Simulation summary

Task: estimate the r²SCAN+rVV10 result for a freestanding Hf0.5Zr0.5O2 membrane with (111) faces and 3 cation layers, derived from the polar oIII polymorph (Pca2_1) (polar c axis, alternating Hf/Zr planes, 1 × (F⁻ added to the positive face, O → F on the negative face) per 45 Å² surface cell) (remark: not checked against measurements).
Answer: mean bond length of F bound to 2 cations (at the polarization's negative face) 2.17 Å, mean Bader charge of F bound to 2 cations (at the polarization's negative face) -0.78 e, mean bond length of O bound to 2 cations (at the polarization's negative face) 1.99 Å, mean Bader charge of O bound to 2 cations (at the polarization's negative face) -1.26 e, mean bond length of O bound to 3 cations (at the polarization's negative face) 2.15 Å and mean Bader charge of O bound to 3 cations (at the polarization's negative face) -1.33 e

Task: estimate the r²SCAN+rVV10 result for an isolated slab with 6 metal-atom layers built from bulk P42/nmc HfO2 in the (001) orientation (reference cell for hkl: 3.6 × 3.6 × 5.2 Å, adsorbate loading per face: 1 HF per 25 Å²) (remark: not checked against measurements; the film left that phase as it relaxed, and what it became depends on the search; sensitive to the arrangement of H).
Answer: mean bond length of F bound to 2 cations (at the face with the lower vacuum level) 2.11 Å, mean Bader charge of F bound to 2 cations (at the face with the lower vacuum level) -0.75 e, mean bond length of O bound to 2 cations (at the face with the lower vacuum level) 1.99 Å, mean Bader charge of O bound to 2 cations (at the face with the lower vacuum level) -1.26 e, mean bond length of O bound to 3 cations (at the face with the lower vacuum level) 2.08 Å and mean Bader charge of O bound to 3 cations (at the face with the lower vacuum level) -1.31 e

Q: What does r²SCAN+rVV10 give for a free-standing (011) film of 12 cation layers cut from polar orthorhombic (Pca21) ZrO2 (polar axis c, with 1 × (F⁻ added on the positive face and O replaced by F on the negative face) per 38 Å² cell) (remark: not checked against measurements)?
A: The mean bond length of F bound to 2 cations (at the polarization's negative face) is 2.21 Å, the mean Bader charge of F bound to 2 cations (at the polarization's negative face) is -0.79 e, the mean bond length of O bound to 2 cations (at the polarization's negative face) is 2.03 Å, the mean Bader charge of O bound to 2 cations (at the polarization's negative face) is -1.27 e, the mean bond length of O bound to 3 cations (at the polarization's negative face) is 2.13 Å and the mean Bader charge of O bound to 3 cations (at the polarization's negative face) is -1.32 e.